First-principles data

We ran r2SCAN+rVV10 + harmonic transition-state theory on rescaled rev-vdW-DF2 geometries and vibrations on inward migration of H at the Si-terminated h-MoSi2(10-11) surface (weakest-bound adatom at 9.8 H/nm² coverage (7 per cell), other adatoms staying on the surface, most stable site within 2.15 Å of the surface → most stable site at 2.15–4.3 Å depth, tunneling neglected) (remark: not checked against measurements) and found that its lg(k/s⁻¹) at 200 °C is 7.0, its lg(k/s⁻¹) at 300 °C is 8.1 and its lg(k/s⁻¹) at 400 °C is 8.8.
We ran BEEF-vdW + harmonic transition-state theory on rescaled rev-vdW-DF2 geometries and vibrations on inward diffusion of F at the Co/Si-terminated CoSi(100) surface (the most weakly bound atom of an adsorbed layer of 5.1 F atoms/nm² (4 per cell), with the others left on the surface, from its most stable site on the surface to that up to 2.15 Å deep) (remark: not checked against measurements; the saddle leads to a state with another adatom moved) and found that its lg(k/s⁻¹) at 200 °C is -39.0, its lg(k/s⁻¹) at 300 °C is -30.1 and its lg(k/s⁻¹) at 400 °C is -23.9.
When the reaction Si-H + H2S → Si-SH + H2 of one molecule with one Si-H bond in silicon (amorphous, hydrogenated, 10 at.% H, cell formula H12Si108) (one 1.5 Å bond taken for a low-energy product, attacked Si (1 H and 3 Si neighbours) and leaving H (1 Si neighbours)) is calculated with transition-state theory on r2SCAN+rVV10 (remark: not checked against measurements; a learned potential made the glass; other bonds change too; may be several orders of magnitude too high; includes the molecule's move from another atom, where it may react more easily; no tunnelling or back reaction), the log10 of the rate constant in s⁻¹ from the pre-reaction complex at 25 °C is -16.2.
When out-diffusion of H toward the Si/Ti-terminated C54 TiSi2(131) surface (axes a < b < c, the most weakly bound atom of an adsorbed layer of 9.5 H atoms/nm² (7 per cell), with the others left on the surface, from its most stable site up to 2.15 Å deep to that on the surface, no tunneling) is calculated with r2SCAN+rVV10 + harmonic transition-state theory on rescaled rev-vdW-DF2 geometries and vibrations (remark: not checked against measurements), the lg(k/s⁻¹) at 200 °C is 11.0, the lg(k/s⁻¹) at 300 °C is 11.4 and the lg(k/s⁻¹) at 400 °C is 11.6.
When outward diffusion of B at the Mo(100) surface (1.3 B atoms/nm², from its most stable site up to 2.15 Å deep to that on the surface) is calculated with BEEF-vdW + harmonic transition-state theory on rescaled rev-vdW-DF2 geometries and vibrations (remark: not checked against measurements; a host atom moved far off its site; metastable, as a structure with a displaced host atom lies lower; the saddle leads to a state with a displaced host atom), the lg(k/s⁻¹) at 200 °C is 7.1, the lg(k/s⁻¹) at 300 °C is 8.1 and the lg(k/s⁻¹) at 400 °C is 8.9.
When N out-diffusion at Al-terminated NiAl(100) (1.5 N/nm², most stable site at 2.15–4.3 Å depth → most stable site at depth ≤ 2.15 Å) is calculated with rev-vdW-DF2 + harmonic transition-state theory (remark: not checked against measurements; run without spin, though it may be magnetic), the lg(k/s⁻¹) at 200 °C is 8.9, the lg(k/s⁻¹) at 300 °C is 9.6 and the lg(k/s⁻¹) at 400 °C is 10.1.
We ran transition-state theory on r2SCAN+rVV10 on the reaction Si-C + H2S → Si-SH + H-C of one molecule with one Si-C bond in amorphous SiOCN with 11% H (modelled as Si40O40N18C10H14) (at one 1.88 Å bond picked as typical, with the attacked Si bonded to 2 O, 1 N and 1 C, and the leaving C to 2 H and 2 Si at angles of 106°, 106° and 129° to the bond) (remark: not checked against measurements; the glass is a bond-switching model; may be several orders of magnitude too high; no tunnelling or back reaction) and found that its log10 of the rate constant in s⁻¹ from the pre-reaction complex at 25 °C is -18.9 and its decadic logarithm of the rate in s⁻¹, normalised per bond, with the dissolved molecules in equilibrium with 1 bar of gas at 25 °C is -35.9.
When the reaction Hf-O + CH3OH → Hf-OCH3 + H-O of one molecule with one Hf-O bond in HfSiO4 in non-crystalline form (for one 2.19 Å Hf–O linkage taken as typical, its attacked Hf having 7 bonds to O and its outgoing O having 1 to Si and 2 to Hf, at 87° and 136° to the linkage) is calculated with transition-state theory on r2SCAN+rVV10 (remark: not checked against measurements; a learned potential made the glass; other bonds change too; may be several orders of magnitude too high; the search is unsure in glasses with a metal; includes the molecule's move from another atom, where it may react more easily; the attacked bond doesn't fully break; no tunnelling or back reaction), the log10 of the rate constant in s⁻¹ from the pre-reaction complex at 25 °C is -36.0.
When the reaction Zn-O + H2 → Zn-H + H-O of one molecule with one Zn-O bond in InGaZnO4 in non-crystalline form (for one 2.05 Å bond chosen for a low-energy transition state, attacked Zn bonded to 4 O, leaving O bonded to 2 Ga and 2 Zn at 99°, 113° and 126° to that bond) is calculated with transition-state theory on r2SCAN+rVV10 (remark: not checked against measurements; a learned potential made the glass; other bonds change too; the search is unsure in glasses with a metal; reducing the cations instead may be far more favourable; no tunnelling or back reaction), the log10 of the rate constant in s⁻¹ from the pre-reaction complex at 400 °C is 5.4, the decadic logarithm of the rate in s⁻¹, normalised per bond, with the dissolved molecules in equilibrium with 1 bar of gas at 400 °C is 0.1, the log10 of the rate constant in s⁻¹ from the pre-reaction complex at 900 °C is 8.1 and the decadic logarithm of the rate in s⁻¹, normalised per bond, with the dissolved molecules in equilibrium with 1 bar of gas at 900 °C is 2.9.
When H in-diffusion at Si-terminated PtSi(011) (axes b < a < c, the most weakly bound atom of an adsorbed layer of 10.1 H atoms/nm² (8 per cell), with the others left on the surface, from its most stable site up to 2.37 Å deep to that 2.37 to 4.73 Å deep, no tunneling) is calculated with rev-vdW-DF2 + harmonic transition-state theory (remark: not checked against measurements), the lg(k/s⁻¹) at 200 °C is 8.5, the lg(k/s⁻¹) at 300 °C is 9.3 and the lg(k/s⁻¹) at 400 °C is 9.8.
When outdiffusion of atomic fluorine at the silicon/titanium-terminated Ti5Si3(0001) surface (weakest-bound of 2 F adatoms per supercell (4.2 atoms/nm²), from its preferred site 2.15 to 4.3 Å below the surface to its preferred subsurface site in the top 2.15 Å, others still adsorbed) is calculated with rev-vdW-DF2 + harmonic transition-state theory (remark: not checked against measurements), the lg(k/s⁻¹) at 200 °C is -11.0, the lg(k/s⁻¹) at 300 °C is -6.9 and the lg(k/s⁻¹) at 400 °C is -4.0.
We ran RPBE + harmonic transition-state theory on rescaled rev-vdW-DF2 geometries and vibrations on outward diffusion of fluorine at the ε-TaN(10-11) surface with N termination (1.2 F/nm², most stable site at 2.15–4.3 Å depth → most stable site at depth ≤ 2.15 Å) (remark: not checked against measurements; the saddle leads to a state with a displaced host atom) and found that its lg(k/s⁻¹) at 200 °C is -9.7, its lg(k/s⁻¹) at 300 °C is -5.7 and its lg(k/s⁻¹) at 400 °C is -2.9.
When migration of the C atom deeper into Ru at its (10-11) surface (1.5 C atoms per nm², from the lowest-energy adsorption site to the lowest-energy subsurface site at depth ≤ 2.15 Å) is calculated with rev-vdW-DF2 + harmonic transition-state theory (remark: this method missed its lab check), the lg(k/s⁻¹) at 200 °C is -4.9, the lg(k/s⁻¹) at 300 °C is -1.7 and the lg(k/s⁻¹) at 400 °C is 0.5.
We ran transition-state theory on r2SCAN+rVV10 on the reaction Si-O + NH3 → Si-NH2 + H-O of one molecule with one Si-O bond in La2Si2O7 in non-crystalline form (at one 1.63 Å bond of the attacked SiO4 unit, selected for low transition-state energy, the leaving O bound to 1 Si and 2 La at 100° and 130° from the bond) (remark: not checked against measurements; a learned potential made the glass; other bonds change too; the search is unsure in glasses with a metal; the highest of 3 saddles; includes the molecule's move from another atom, where it may react more easily; rough, as the saddle's unstable mode wasn't resolved; no tunnelling or back reaction) and found that its log10 of the rate constant in s⁻¹ from the pre-reaction complex at 400 °C is 5.9 and its log10 of the rate constant in s⁻¹ from the pre-reaction complex at 900 °C is 8.8.
When indiffusion of atomic hydrogen at the aluminum/ruthenium-terminated RuAl(110) surface (H adlayer of 10.5 atoms nm⁻² (8 per cell), least tightly bound atom moving from its most stable site on the surface into the most stable site in the top 2.15 Å, others staying on the surface, no tunneling) is calculated with r2SCAN+rVV10 + harmonic transition-state theory on rescaled rev-vdW-DF2 geometries and vibrations (remark: not checked against measurements; the slab may have a lower magnetic state), the lg(k/s⁻¹) at 200 °C is 1.4, the lg(k/s⁻¹) at 300 °C is 3.5 and the lg(k/s⁻¹) at 400 °C is 4.9.
We ran r2SCAN+rVV10 + harmonic transition-state theory on rescaled rev-vdW-DF2 geometries and vibrations on inward diffusion of O at the Si-terminated NbSi2(10-12) surface (1.0 O atoms/nm², from its most stable site on the surface to that up to 2.15 Å deep) (remark: not checked against measurements; the saddle leads to a state with a displaced host atom) and found that its lg(k/s⁻¹) at 200 °C is -11.7, its lg(k/s⁻¹) at 300 °C is -7.4 and its lg(k/s⁻¹) at 400 °C is -4.4.
When migration of the P atom deeper into Pt at its (111) surface (2.1 P atoms per nm², from the lowest-energy adsorption site to the lowest-energy subsurface site at depth ≤ 2.15 Å) is calculated with RPBE + harmonic transition-state theory on rescaled rev-vdW-DF2 geometries and vibrations (remark: not checked against measurements; the highest saddle may be that of a move along the surface), the lg(k/s⁻¹) at 200 °C is -1.2, the lg(k/s⁻¹) at 300 °C is 1.2 and the lg(k/s⁻¹) at 400 °C is 2.9.
We ran rev-vdW-DF2 + harmonic transition-state theory on migration of the H atom deeper into W at its (100) surface (hydrogen coverage 1.2 nm⁻², from the most favorable site on the surface to the most favorable one at most 2.15 Å beneath it, neglecting quantum tunneling) (remark: this method missed its lab check) and found that its lg(k/s⁻¹) at 200 °C is -5.3, its lg(k/s⁻¹) at 300 °C is -2.0 and its lg(k/s⁻¹) at 400 °C is 0.2.